Calculated properties

DFT-PBEsol predicts that ScPd2Mg2 (P-3m1) has an elastic constant C33 of 128.3 GPa, an elastic constant C44 of 33.17 GPa, a Drude plasma energy (mean over directions) of 5.027 eV, a Drude plasma energy (in the basal plane) of 4.973 eV, a Drude plasma energy (along c) of 5.134 eV and a resistivity times mean free path, ρλ (mean over directions) of 11.84 10⁻¹⁶ Ω m².
hybrid DFT (HSE06) predicts that VTa2N3 (R32) has an elastic constant C33 of 938.0 GPa, an elastic constant C44 of 263.3 GPa, a Poisson's ratio (Hill average) of 0.208, a longitudinal speed of sound in a polycrystal of 7.580 km/s, a transverse speed of sound in a polycrystal of 4.603 km/s and an elastic Debye temperature of 703.6 K.
hybrid DFT (HSE06) gives Ge3C (P-3m1) an elastic constant C33 of 274.4 GPa, an elastic constant C44 of 61.54 GPa, a Poisson's ratio (Hill average) of 0.225, a Vickers hardness (empirical estimate) of 10.14 GPa, a longitudinal speed of sound in a polycrystal of 5.819 km/s and a transverse speed of sound in a polycrystal of 3.467 km/s.
DFT-PBEsol predicts that InGa6P5As2 (R3m) has an elastic constant C33 of 160.0 GPa, an elastic constant C44 of 39.46 GPa, a Poisson's ratio (Hill average) of 0.252, a Vickers hardness (empirical estimate) of 6.864 GPa, a longitudinal speed of sound in a polycrystal of 5.448 km/s and a transverse speed of sound in a polycrystal of 3.138 km/s.
hybrid DFT (HSE06) gives Y3NiAl5 (P-62m) an elastic constant C33 of 146.2 GPa, an elastic constant C44 of 91.60 GPa, a Poisson's ratio (Hill average) of 0.193, a longitudinal speed of sound in a polycrystal of 6.423 km/s, a transverse speed of sound in a polycrystal of 3.964 km/s and an elastic Debye temperature of 479.4 K.
DFT-PBEsol predicts that BaHSI (P63mc) has an elastic constant C33 of 27.55 GPa, an elastic constant C44 of 7.52 GPa, a Poisson's ratio (Hill average) of 0.351, a longitudinal speed of sound in a polycrystal of 2.672 km/s, a transverse speed of sound in a polycrystal of 1.281 km/s and an elastic Debye temperature of 134.6 K.
DFT (r2SCAN) predicts that Ti3CN2 (I4/mmm) has an elastic constant C33 of 551.8 GPa, an elastic constant C44 of 200.1 GPa, a Poisson's ratio (Hill average) of 0.208, a longitudinal speed of sound in a polycrystal of 10.34 km/s, a transverse speed of sound in a polycrystal of 6.279 km/s and an elastic Debye temperature of 967.6 K.
DFT-PBEsol gives NaAlSnS4 (I-4) an elastic constant C33 of 21.38 GPa, an elastic constant C44 of 13.92 GPa, a Poisson's ratio (Hill average) of 0.291, a longitudinal speed of sound in a polycrystal of 3.536 km/s, a transverse speed of sound in a polycrystal of 1.921 km/s and an elastic Debye temperature of 217.5 K.
DFT-PBEsol predicts that MgV2Rh3 (P4/mmm) has an elastic constant C33 of 238.2 GPa, an elastic constant C44 of 101.4 GPa, a Drude plasma energy (mean over directions) of 5.057 eV, a Drude plasma energy (in the basal plane) of 5.442 eV, a Drude plasma energy (along c) of 4.180 eV and a resistivity times mean free path, ρλ (mean over directions) of 7.587 10⁻¹⁶ Ω m².
DFT-PBEsol predicts that CsScSSe (R3m) has an elastic constant C33 of 103.6 GPa, an elastic constant C44 of 25.04 GPa, a Poisson's ratio (Hill average) of 0.258, a longitudinal speed of sound in a polycrystal of 4.261 km/s, a transverse speed of sound in a polycrystal of 2.434 km/s and an elastic Debye temperature of 269.9 K.
DFT-PBEsol predicts that Ti3Co2In3 (P-62m) has an elastic constant C33 of 208.4 GPa, an elastic constant C44 of 72.72 GPa, a Poisson's ratio (Hill average) of 0.281, a longitudinal speed of sound in a polycrystal of 5.412 km/s, a transverse speed of sound in a polycrystal of 2.989 km/s and an elastic Debye temperature of 392.9 K.
DFT-PBEsol predicts that LaTi2MgC (P4/mmm) has an elastic constant C33 of 201.9 GPa, an elastic constant C44 of 30.88 GPa, a Poisson's ratio (Hill average) of 0.281, a longitudinal speed of sound in a polycrystal of 5.743 km/s, a transverse speed of sound in a polycrystal of 3.171 km/s and an elastic Debye temperature of 393.9 K.